Computed values

monoclinic La2VTe5 (lanthanum vanadium telluride) (Pm) was studied in r2SCAN+rVV10, where its total magnetic moment per atom equals 0.0 μB per atom.

WRu3 (Pmma) was studied in r2SCAN meta-GGA, where its total magnetic moment per atom equals 0.0 μB per atom.

Within r2SCAN meta-GGA, tetragonal Sc5Si3 (scandium silicide) (I4/mcm) is found to have a total magnetic moment per atom of 0.1 μB per atom.

Within r2SCAN+rVV10, monoclinic WSb2Se5 (C2) is found to have a total magnetic moment per atom of 0.0 μB per atom.

Within r2SCAN meta-GGA, tetragonal CaNi5N4 (calcium nickel nitride) (P4/mmm) is found to have a total magnetic moment per atom of 0.0 μB per atom.

rhombohedral Ba3Re2O9 (barium rhenium oxide) (R-3m) was studied in HSE06 hybrid DFT, where its total magnetic moment per atom equals 0.0 μB per atom.

Within r2SCAN meta-GGA, monoclinic IrCuSi2 (iridium copper silicide) (C2/m) is found to have a total magnetic moment per atom of 0.0 μB per atom.

trigonal Mg5CrAs4 (magnesium chromium arsenide) (P-3m1) was studied in r2SCAN+rVV10, where its total magnetic moment per atom equals 0.0 μB per atom.

Within r2SCAN meta-GGA, monoclinic HgBrF2 (P21/c) is found to have a total magnetic moment per atom of 0.0 μB per atom.

Within r2SCAN meta-GGA, cubic intermetallic MgMn7 (Im-3m) is found to have a total magnetic moment per atom of 0.5 μB per atom.

tetragonal intermetallic V4Ni5 (I4/mmm) was studied in r2SCAN meta-GGA, where its total magnetic moment per atom equals 0.0 μB per atom.

Within r2SCAN meta-GGA, cubic Mg6RuO8 (magnesium ruthenium oxide) (Fm-3m) is found to have a total magnetic moment per atom of 0.0 μB per atom.

FePd2Cd (P4/mmm) was studied in r2SCAN meta-GGA, where its total magnetic moment per atom equals 0.0 μB per atom.

Within r2SCAN+U, alpha-PbO2-type magnesium difluoride is found to have a total magnetic moment per atom of 0.0 μB per atom.

YSi2N3 (Amm2) was studied in r2SCAN meta-GGA, where its total magnetic moment per atom equals 0.0 μB per atom.

Within r2SCAN+rVV10, AgGeF3 (P3) is found to have a total magnetic moment per atom of 0.0 μB per atom.